Relaxed structures from a DFT study of these cases:
- an O vacancy with 2 N in place of 2 O beside it near the interface of amorphous La2O3 on amorphous SiO2
- an O vacancy near the interface of amorphous La2O3 on amorphous SiO2

They can include metastable forms and reference structures, such as a clean host or a free molecule. Learned potentials proposed many of the starting structures, and made any amorphous part.

A periodic cell (La36N2O121Si35, charge +4), relaxed in HSE06:
194
Lattice="11 0 0 0 11 0 0 0 26.0342" pbc="T T T"
Si 1.355 3.86 0.064
O 4.571 5.83 0.103
O 5.856 8.125 0.243
O 0.947 8.168 0.348
La 1.384 0.802 0.365
O 7.466 10.922 0.464
La 10.302 6.423 0.644
La 8.735 2.948 0.699
O 2.789 3.402 0.729
O 9.999 0.469 0.788
O 3.151 10.512 0.916
O 0.161 3.3 1.026
La 2.73 6.922 1.35
O 5.809 3.321 1.484
O 8.834 5.023 2.03
La 7.32 9.099 2.216
O 5.526 10.618 2.309
O 0.689 6.038 2.479
La 6.584 5.406 2.691
O 9.549 8.62 2.843
O 1.379 0.707 2.9
O 8.753 2.197 2.882
La 3.608 3.685 2.944
O 4.181 5.908 3.043
La 3.357 10.514 3.2
La 10.136 0.116 3.282
O 2.575 8.278 3.282
La 6.52 1.572 3.467
La 10.555 4.004 3.566
O 6.615 7.56 3.834
La 0.342 7.639 4.104
O 4.026 1.802 4.152
O 6.007 3.943 4.243
O 7.902 10.605 4.174
O 1.845 3.857 4.513
La 4.22 7.396 4.881
O 10.622 1.872 5.011
La 1.91 1.71 5.335
O 10.459 5.556 5.359
O 10.707 9.723 5.443
La 8.014 8.662 5.591
O 3.185 10.474 5.709
O 6.593 1.544 5.867
O 1.947 7.479 6.004
La 8.817 1.073 6.317
La 5.251 3.492 6.362
O 5.71 8.493 6.475
La 1.861 5.205 6.587
O 4.259 5.721 6.561
La 1.485 9.532 6.937
La 5.233 10.746 7.092
O 2.779 2.921 7.202
La 9.32 5.197 7.44
O 7.851 10.276 7.398
O 8.313 7.312 7.519
O 6.856 4.622 7.75
O 9.321 2.72 7.926
La 6.058 6.819 8.077
O 0.396 5.592 8.326
O 5.441 1.847 8.408
O 3.268 10.576 8.597
O 0.09 10.513 8.793
La 3.334 1.913 9.251
La 7.351 2.854 9.287
La 8.861 9.228 9.353
La 10.768 1.778 9.646
O 6.676 8.082 9.877
O 8.734 1.242 10.346
O 8.933 4.944 10.264
La 1.738 9.69 10.47
La 0.32 5.76 10.576
O 0.943 3.515 10.675
O 10.636 8.245 10.721
O 1.87 0.933 10.835
N 2.665 7.191 11.012
O 3.945 3.332 11.163
N 3.617 7.92 11.268
O 6.622 2.838 11.56
O 8.26 9.742 11.635
La 6.08 8.853 11.846
Si 5.201 3.296 12.171
La 8.012 5.17 12.267
O 5.659 0.105 12.372
La 8.117 0.993 12.489
La 1.853 2.57 12.51
O 5.517 4.803 12.708
O 10.811 1.563 12.919
O 10.299 6.135 12.907
La 9.927 8.655 12.913
O 1.319 9.595 12.876
La 3.743 6.175 13.057
O 1.605 4.946 13.335
O 7.793 7.47 13.337
O 4.642 2.307 13.395
O 8.706 3.335 13.401
Si 4.877 0.696 13.645
O 3.396 0.044 13.841
O 5.366 7.647 13.948
Si 0.304 5.582 14.062
O 9.512 10.688 14.091
Si 2.027 10.194 14.187
Si 10.58 0.858 14.367
Si 6.825 7.685 14.643
O 1.027 0.277 14.909
O 5.899 0.523 14.891
Si 9.291 3.458 14.898
O 10.512 4.536 15
O 0.776 6.9 14.963
O 2.436 8.924 15.134
O 9.893 2.01 15.334
O 7.083 9.178 15.256
O 3.283 6.372 15.496
O 8.023 4.036 15.753
O 7.213 6.579 15.761
Si 2.061 7.49 15.771
Si 6.505 10.498 16.006
O 5.429 4.799 16.2
Si 7.033 5.12 16.444
Si 4.03 5.442 16.682
O 7.669 0.26 16.821
O 2.926 4.333 17.041
O 5.275 10.104 16.967
O 1.96 7.612 17.365
O 0.825 2.88 17.788
O 4.282 6.481 17.881
O 7.409 5.114 18.018
Si 8.171 1.09 18.116
O 9.771 1.311 18.124
O 7.423 2.523 18.228
Si 2.252 3.472 18.239
Si 3.161 7.507 18.474
O 3.307 2.301 18.573
Si 5.107 9.851 18.552
Si 10.611 2.518 18.803
O 3.825 8.918 18.776
Si 7.976 3.886 18.92
O 9.595 3.781 18.973
O 6.489 9.14 19.057
O 4.807 0.242 19.323
O 7.823 0.317 19.479
O 1.901 4.388 19.532
Si 3.694 1.308 19.786
O 2.582 6.891 19.815
Si 7.589 9.836 20.026
O 0.232 2.11 20.247
O 9.036 9.132 20.235
O 2.369 0.542 20.3
O 7.408 4.043 20.424
Si 2.429 5.487 20.578
O 4.303 2.239 20.974
Si 1.02 0.974 21.095
O 3.863 4.922 21.081
O 0.332 8.146 21.233
O 0.01 10.733 21.212
Si 10.243 9.331 21.32
O 6.804 9.958 21.426
Si 4.309 3.586 21.848
O 1.462 5.859 21.832
Si 7.333 3.815 22.001
Si 1.331 7.425 22.279
O 2.871 8.013 22.281
O 1.535 1.534 22.532
O 7.966 2.39 22.469
O 5.773 3.809 22.5
O 8.035 5.037 22.784
O 9.523 9.281 22.763
Si 6.316 10.001 22.91
O 3.335 3.422 23.146
O 4.762 9.633 23.197
Si 3.88 8.286 23.487
O 6.429 0.481 23.566
Si 2.381 2.21 23.724
Si 7.592 1.608 23.836
O 0.812 7.721 23.788
O 7.171 8.976 23.819
O 4.937 7.128 23.865
Si 8.749 8.65 23.988
O 8.959 7.073 24.202
Si 8.264 5.597 24.268
O 8.893 0.854 24.474
O 3.378 1.388 24.7
O 1.271 2.901 24.732
O 0.994 10.286 24.749
O 7.012 2.607 24.946
O 3.048 8.569 24.865
Si 1.36 8.77 24.948
O 6.839 5.819 25.067
O 9.219 4.755 25.214
La 4.92 3.583 25.441
Si 5.567 6.83 25.352
O 9.218 9.306 25.4
Si 8.915 10.869 25.8
O 1.313 5.431 25.866
La 5.01 10.53 25.895

A periodic cell (La36N2O121Si35, charge -2), relaxed in HSE06:
194
Lattice="11 0 0 0 11 0 0 0 26.0342" pbc="T T T"
Si 1.343 3.87 0.056
La 4.861 10.451 0.093
O 5.628 8.093 0.211
O 0.976 8.185 0.306
La 1.278 0.865 0.491
O 7.37 10.759 0.512
O 9.934 0.366 0.812
La 8.691 3.002 0.773
O 0.085 3.228 0.835
O 2.689 3.309 0.836
La 10.32 6.467 0.924
O 2.985 10.524 1.094
La 2.825 7.006 1.413
O 6.139 3.265 1.499
O 8.807 4.924 2.193
La 7.163 8.944 2.434
O 5.373 10.593 2.38
O 9.398 8.175 2.462
O 0.899 6.214 2.599
O 8.602 2.008 2.793
La 6.484 5.286 2.796
O 1.213 0.859 2.898
O 4.103 5.633 2.855
O 3.1 8.347 3.28
La 10.015 10.988 3.305
La 6.37 1.509 3.445
La 2.703 3.754 3.386
La 3.126 10.672 3.481
O 4.038 2.052 3.941
O 6.404 7.411 3.986
La 9.547 3.798 4.263
La 10.917 7.44 4.281
O 7.845 10.198 4.261
O 6.93 3.954 4.475
O 0.238 9.667 4.816
O 0.914 3.577 4.868
La 4.018 7.083 4.901
O 9.982 1.549 5.066
O 3.559 4.793 5.477
O 9.777 5.746 5.568
O 6.358 1.416 5.746
La 1.103 1.439 5.916
O 1.745 7.258 5.874
La 7.405 8.569 6.016
O 2.839 10.761 6.074
La 5.36 3.492 6.215
La 8.436 1.028 6.631
O 5.231 8.29 6.704
La 1.464 5.079 6.774
La 1.289 9.261 7.008
O 9.117 8.027 7.516
O 10.659 0.051 7.638
O 8.782 3.134 7.585
O 7.328 10.248 7.622
La 4.859 10.545 7.722
O 1.446 2.769 7.752
La 8.775 5.692 7.789
O 6.411 4.85 7.857
O 5.043 2.07 8.258
O 10.868 5.269 8.567
O 2.926 9.187 8.567
N 2.874 5.427 8.728
La 4.495 7.054 8.931
La 9.321 9.736 9.128
La 10.559 2.922 9.243
La 3.183 3.062 9.332
La 7.006 3.054 9.267
O 5.219 9.563 9.837
O 8.887 1.324 9.922
O 8.685 4.397 10.244
La 1.284 6.114 10.353
O 0.128 8.712 10.487
O 1.188 3.745 10.749
O 2.568 1.21 10.777
La 2.818 9.751 10.841
N 3.381 7.351 11.134
O 8.477 9.849 11.415
O 4.183 3.769 11.537
O 6.518 2.32 11.558
La 6.334 8.989 11.644
La 8.567 1.164 12.115
La 8.246 5.35 12.165
Si 5.439 3.178 12.392
La 2.057 2.549 12.486
O 4.735 10.538 12.515
La 10.293 8.784 12.602
O 10.716 6.265 12.662
La 4.192 6.087 12.779
O 0.044 1.521 13.038
O 6.118 4.477 13.064
O 1.545 9.776 13.075
O 8.847 3.328 13.28
O 1.958 4.977 13.33
O 4.655 2.129 13.428
O 8.297 7.589 13.41
Si 4.706 0.521 13.753
O 5.764 7.662 13.791
Si 0.588 5.619 13.864
O 9.499 10.745 13.973
Si 10.595 0.822 14.432
O 3.294 0.305 14.545
Si 2.036 10.258 14.512
Si 7.173 7.729 14.557
O 6.063 0.342 14.662
Si 9.451 3.491 14.749
O 10.681 4.564 14.732
O 0.966 6.85 14.933
O 0.835 0.105 15.239
O 9.968 2.062 15.337
O 3.545 6.423 15.444
O 2.512 8.947 15.37
O 7.336 9.132 15.384
O 8.255 4.077 15.709
O 7.42 6.59 15.707
Si 2.233 7.415 15.741
Si 6.7 10.505 15.889
O 5.638 4.781 16.195
Si 7.241 5.144 16.363
Si 4.236 5.457 16.597
O 7.816 0.382 16.681
O 5.474 10.215 16.912
O 3.111 4.347 16.96
O 2.089 7.381 17.362
O 0.989 2.887 17.732
O 4.479 6.431 17.87
Si 8.301 1.15 18.004
O 7.602 5.164 17.965
O 9.908 1.331 18.116
O 7.587 2.592 18.162
Si 2.392 3.549 18.165
Si 3.329 7.448 18.41
Si 5.199 9.881 18.451
O 3.429 2.392 18.596
O 3.921 8.922 18.566
Si 10.767 2.55 18.743
O 9.779 3.832 18.885
Si 8.157 3.94 18.865
O 6.528 9.161 19.076
O 4.848 0.245 19.25
O 7.867 0.357 19.331
O 1.972 4.528 19.396
Si 3.781 1.33 19.758
O 2.841 6.94 19.834
Si 7.619 9.932 19.998
O 2.442 0.566 20.237
O 0.369 2.177 20.209
O 9.064 9.222 20.202
O 7.658 4.044 20.395
Si 2.506 5.536 20.538
O 4.413 2.195 20.97
Si 1.119 1.017 21.07
O 3.849 4.842 21.088
O 0.08 10.795 21.135
O 0.315 8.198 21.188
Si 10.266 9.419 21.296
O 6.868 10.179 21.39
O 1.482 5.938 21.734
Si 4.407 3.546 21.855
Si 7.47 3.805 21.977
Si 1.331 7.494 22.241
O 2.843 8.118 22.202
O 5.893 3.878 22.329
O 1.652 1.543 22.5
O 8.008 2.348 22.467
O 9.539 9.445 22.72
O 8.174 4.982 22.798
Si 6.305 10.1 22.869
O 4.752 9.695 22.994
O 3.513 3.321 23.176
Si 3.859 8.401 23.408
O 6.37 0.549 23.569
O 0.83 7.787 23.738
O 7.164 9.02 23.696
Si 2.467 2.183 23.764
O 4.871 7.207 23.76
Si 7.547 1.649 23.875
O 9 7.135 23.9
Si 8.748 8.707 23.896
Si 8.311 5.7 24.245
O 8.785 0.849 24.559
O 1.37 2.992 24.648
O 0.941 10.35 24.733
O 3.376 1.324 24.77
O 3.043 8.734 24.773
O 6.966 2.719 24.891
O 6.866 6.026 24.925
Si 1.341 8.846 24.937
Si 5.488 6.831 25.244
O 9.191 4.947 25.311
O 9.18 9.292 25.326
La 4.838 3.465 25.773
O 1.348 5.443 25.945
O 4.527 5.745 25.933
Si 8.814 10.804 25.86

A periodic cell (La36N2O121Si35, charge +4, net moment 2 μB), relaxed in HSE06:
194
Lattice="11 0 0 0 11 0 0 0 26.0342" pbc="T T T"
Si 1.361 3.856 0.066
O 4.572 5.837 0.11
O 5.855 8.133 0.236
O 0.934 8.167 0.348
La 1.375 0.797 0.376
O 7.455 10.933 0.461
La 10.311 6.403 0.633
La 8.723 2.95 0.705
O 2.79 3.391 0.735
O 9.99 0.467 0.797
O 3.136 10.495 0.926
O 0.157 3.311 1.024
La 2.731 6.941 1.354
O 5.823 3.331 1.486
O 8.832 5.029 2.026
La 7.315 9.112 2.214
O 5.517 10.628 2.31
O 0.696 6.046 2.477
La 6.582 5.412 2.696
O 1.372 0.715 2.903
O 8.745 2.209 2.89
O 9.533 8.638 2.884
La 3.595 3.701 2.953
O 4.181 5.92 3.041
La 3.352 10.523 3.21
La 10.132 0.123 3.297
O 2.574 8.286 3.293
La 6.505 1.582 3.466
La 10.553 4.012 3.565
O 6.604 7.572 3.829
O 4.009 1.81 4.14
La 0.34 7.646 4.111
O 7.894 10.622 4.178
O 5.997 3.953 4.252
O 1.844 3.872 4.531
La 4.218 7.398 4.884
O 10.616 1.897 5.017
La 1.903 1.717 5.341
O 10.438 5.571 5.346
O 10.756 9.751 5.442
La 8.004 8.664 5.581
O 3.201 10.492 5.732
O 6.564 1.547 5.866
O 1.942 7.478 6.013
La 8.794 1.105 6.308
La 5.244 3.502 6.378
O 5.709 8.495 6.48
La 1.86 5.211 6.609
O 4.249 5.727 6.562
La 1.508 9.535 6.949
La 5.251 10.75 7.113
O 2.774 2.918 7.217
La 9.294 5.208 7.41
O 7.875 10.291 7.378
O 8.307 7.317 7.5
O 6.837 4.645 7.76
O 9.297 2.733 7.934
La 6.031 6.844 8.102
O 0.355 5.577 8.324
O 5.454 1.86 8.425
O 3.296 10.566 8.638
O 0.128 10.521 8.82
La 3.344 1.901 9.26
La 7.35 2.902 9.323
La 8.883 9.232 9.321
La 10.765 1.791 9.638
O 6.755 8.199 9.792
O 8.867 4.948 10.299
O 8.738 1.285 10.37
La 1.734 9.699 10.496
La 0.325 5.768 10.569
O 0.913 3.517 10.697
O 10.67 8.245 10.714
N 2.73 7.104 10.781
O 1.868 0.93 10.854
N 3.774 7.749 11.006
O 3.934 3.306 11.167
O 6.613 2.884 11.612
O 8.278 9.753 11.625
La 6.094 8.856 11.773
Si 5.168 3.306 12.201
La 7.989 5.146 12.305
O 5.647 0.094 12.354
La 8.119 0.992 12.502
La 1.847 2.574 12.516
O 5.428 4.816 12.759
O 10.827 1.542 12.943
O 10.289 6.132 12.921
La 9.921 8.65 12.902
O 1.334 9.56 12.893
La 3.703 6.254 13.055
O 1.624 4.989 13.307
O 7.768 7.481 13.303
O 4.619 2.288 13.406
O 8.729 3.31 13.409
Si 4.875 0.679 13.638
O 3.404 0.015 13.859
O 5.346 7.662 13.922
Si 0.312 5.582 14.059
O 9.513 10.671 14.101
Si 2.036 10.169 14.205
Si 10.587 0.834 14.385
Si 6.809 7.691 14.617
O 1.029 0.242 14.93
O 5.92 0.516 14.87
Si 9.317 3.438 14.903
O 10.558 4.498 14.984
O 0.78 6.884 14.981
O 2.446 8.901 15.155
O 7.078 9.167 15.256
O 9.903 1.989 15.353
O 3.293 6.361 15.505
O 8.053 4.045 15.747
O 7.198 6.565 15.717
Si 2.064 7.47 15.791
Si 6.51 10.496 15.999
O 5.441 4.779 16.211
Si 7.045 5.117 16.434
Si 4.041 5.423 16.686
O 7.672 0.254 16.82
O 2.93 4.319 17.036
O 5.274 10.112 16.955
O 1.963 7.584 17.384
O 0.83 2.868 17.791
O 4.29 6.461 17.889
O 7.43 5.121 18.006
Si 8.172 1.09 18.114
O 9.773 1.304 18.132
O 7.432 2.528 18.214
Si 2.252 3.471 18.241
Si 3.174 7.491 18.483
Si 5.109 9.851 18.54
O 3.311 2.309 18.592
Si 10.616 2.511 18.808
O 3.835 8.908 18.761
Si 7.984 3.889 18.913
O 9.602 3.778 18.973
O 6.495 9.145 19.042
O 4.805 0.237 19.314
O 7.817 0.324 19.479
O 1.89 4.403 19.52
Si 3.696 1.301 19.792
O 2.607 6.892 19.835
Si 7.582 9.842 20.025
O 9.027 9.139 20.243
O 2.37 0.535 20.301
O 0.238 2.108 20.253
O 7.41 4.041 20.416
Si 2.427 5.483 20.582
O 4.311 2.218 20.988
Si 1.023 0.969 21.099
O 3.853 4.897 21.084
O 0.323 8.141 21.235
O 0.011 10.73 21.213
Si 10.238 9.331 21.325
O 6.78 9.96 21.416
O 1.46 5.858 21.835
Si 4.312 3.57 21.855
Si 7.336 3.817 21.994
Si 1.325 7.425 22.281
O 2.862 8.021 22.285
O 1.541 1.526 22.536
O 7.967 2.392 22.468
O 5.777 3.81 22.494
O 8.036 5.042 22.775
O 9.526 9.288 22.772
Si 6.31 10 22.907
O 3.346 3.405 23.159
O 4.756 9.636 23.204
Si 3.871 8.29 23.491
O 6.435 0.478 23.564
Si 2.386 2.196 23.733
Si 7.591 1.611 23.835
O 0.806 7.72 23.789
O 7.167 8.966 23.803
O 4.925 7.129 23.866
Si 8.745 8.65 23.989
O 8.959 7.072 24.202
Si 8.259 5.598 24.262
O 8.893 0.862 24.479
O 3.377 1.368 24.711
O 1.276 2.892 24.737
O 0.982 10.287 24.752
O 7.005 2.61 24.942
O 3.038 8.573 24.868
Si 1.35 8.771 24.949
O 6.832 5.821 25.056
O 9.211 4.75 25.207
La 4.923 3.592 25.45
Si 5.564 6.835 25.351
O 9.201 9.31 25.403
Si 8.906 10.874 25.802
O 1.328 5.426 25.863
La 4.993 10.537 25.896

A periodic cell (La36O124Si35), relaxed in r2SCAN:
195
Lattice="11 0 0 0 11 0 0 0 26.0342" pbc="T T T"
O 1.298 5.486 0.002
O 4.583 5.813 0.134
La 4.925 10.466 0.074
Si 1.329 3.912 0.243
O 5.804 8.117 0.288
O 0.846 8.239 0.334
La 1.333 0.818 0.466
O 7.392 10.898 0.566
O 9.948 0.489 0.786
La 8.616 3.021 0.756
La 10.194 6.541 0.894
O 2.736 3.425 0.964
O 0.079 3.311 1.09
O 3.024 10.363 1.055
O 6.045 3.266 1.427
La 2.675 7.039 1.41
O 8.671 5.063 2.102
O 5.364 10.618 2.436
La 7.248 9.081 2.511
La 6.344 5.482 2.636
O 9.527 8.442 2.647
O 0.606 6.05 2.656
O 1.255 0.76 2.822
O 8.577 2.136 2.872
O 4.056 6.004 2.951
La 10.065 0.083 3.265
La 3.225 3.859 3.442
O 2.433 8.267 3.402
La 3.144 10.534 3.448
La 6.349 1.66 3.456
La 10.219 4.004 3.796
O 6.411 7.554 4.031
O 5.803 3.964 4.117
La 0.193 7.631 4.292
O 3.716 1.828 4.438
O 7.905 10.378 4.373
O 1.358 3.668 4.74
O 10.335 1.813 4.925
La 3.973 7.362 5.057
O 0.336 9.98 5.077
O 10.139 5.615 5.518
La 1.479 1.519 5.616
O 6.602 1.809 5.72
O 3.652 5.128 5.674
O 3.347 9.98 5.895
La 7.492 8.512 6.08
O 1.753 7.386 6.236
La 8.638 1.046 6.333
La 5.261 3.553 6.363
La 1.549 5.056 6.778
O 5.415 8.027 6.969
La 1.383 9.518 7.095
O 1.642 2.679 7.603
O 8.879 3.028 7.643
O 7.459 10.324 7.557
O 9.022 7.892 7.702
La 4.944 10.435 7.708
O 10.601 0.309 7.822
La 8.954 5.518 7.755
O 6.422 4.915 7.956
O 5.127 1.924 8.307
O 0.025 5.056 8.621
O 2.77 10.766 8.616
O 3.03 5.183 8.804
La 4.89 6.596 8.994
La 10.653 2.529 9.088
La 9.343 9.835 9.117
La 7.117 2.898 9.255
La 3.158 2.348 9.409
O 4.96 9.099 9.739
O 8.816 1.292 10.095
O 8.566 4.601 10.089
La 1.362 5.668 10.443
O 0.322 8.901 10.36
O 1.265 3.347 10.702
La 2.621 9.683 10.702
O 3.167 7.162 11.027
O 6.122 6.508 11.061
O 2.824 0.963 11.262
O 8.53 9.689 11.342
O 4.099 3.766 11.54
O 6.586 2.642 11.567
La 6.381 8.796 11.561
La 8.027 5.275 12.102
La 8.352 1.023 12.265
Si 5.369 3.26 12.422
O 5.876 10.927 12.452
O 10.669 6.233 12.58
La 10.327 8.709 12.56
La 2.06 2.482 12.693
O 10.951 1.442 12.83
La 4.227 6.128 12.766
O 1.633 9.505 12.979
O 1.926 5.011 13.129
O 8.792 3.279 13.247
O 5.926 4.541 13.236
O 8.179 7.603 13.319
O 4.709 2.136 13.453
Si 5.099 0.564 13.692
Si 0.566 5.602 13.777
O 5.663 7.782 13.797
O 9.713 10.556 14.03
O 3.692 10.856 14.093
Si 10.726 0.772 14.291
Si 2.248 10.134 14.313
Si 7.11 7.765 14.532
O 10.744 4.471 14.619
Si 9.47 3.433 14.688
O 1.216 0.299 14.88
O 6.201 0.562 14.902
O 0.979 6.81 14.854
O 10.052 1.987 15.216
O 2.527 8.9 15.348
O 3.535 6.336 15.41
O 7.309 9.158 15.366
O 7.364 6.562 15.619
O 8.318 4.066 15.681
Si 2.237 7.359 15.71
Si 6.747 10.518 16.008
O 5.649 4.722 16.195
Si 7.252 5.115 16.319
Si 4.239 5.387 16.593
O 7.908 0.25 16.867
O 3.115 4.269 16.953
O 5.466 10.225 16.958
O 2.08 7.332 17.326
O 0.954 2.878 17.762
O 7.615 5.16 17.919
O 4.456 6.382 17.856
Si 8.307 1.129 18.149
O 9.912 1.321 18.237
O 7.585 2.579 18.184
Si 2.374 3.521 18.184
Si 3.314 7.417 18.392
O 3.912 8.889 18.547
Si 5.176 9.873 18.494
O 3.38 2.355 18.667
Si 10.756 2.574 18.819
O 9.751 3.847 18.947
Si 8.127 3.953 18.871
O 6.532 9.181 19.096
O 4.791 0.209 19.331
O 1.953 4.545 19.377
O 7.831 0.41 19.512
Si 3.73 1.304 19.843
O 2.814 6.952 19.831
Si 7.588 9.932 20.076
O 0.381 2.238 20.285
O 9.042 9.237 20.277
O 2.395 0.553 20.366
O 7.563 4.093 20.387
Si 2.474 5.545 20.53
O 4.363 2.186 21.054
O 3.817 4.85 21.095
Si 1.069 1.056 21.167
O 0.35 8.27 21.225
O 10.991 10.865 21.251
Si 10.246 9.443 21.368
O 6.78 10.066 21.458
O 1.437 5.939 21.723
Si 4.349 3.565 21.893
Si 7.408 3.837 21.971
Si 1.323 7.486 22.262
O 2.869 8.043 22.285
O 7.968 2.371 22.431
O 5.837 3.889 22.396
O 1.57 1.609 22.607
O 8.12 5.018 22.801
O 9.52 9.383 22.799
Si 6.262 10.076 22.949
O 3.427 3.401 23.223
O 4.716 9.666 23.187
Si 3.851 8.322 23.52
O 6.34 0.561 23.581
Si 7.537 1.659 23.838
Si 2.404 2.254 23.843
O 0.789 7.746 23.763
O 7.14 9.037 23.818
O 4.901 7.157 23.89
Si 8.721 8.703 23.998
O 8.947 7.126 24.094
Si 8.293 5.641 24.284
O 8.779 0.846 24.512
O 0.975 10.335 24.694
O 3.361 1.389 24.821
O 1.337 3.008 24.832
O 6.981 2.735 24.868
O 2.997 8.591 24.88
Si 1.299 8.815 24.946
O 6.85 5.888 25.034
O 9.234 4.854 25.28
Si 5.55 6.831 25.373
O 9.165 9.329 25.419
La 4.842 3.529 25.64
Si 8.821 10.875 25.863
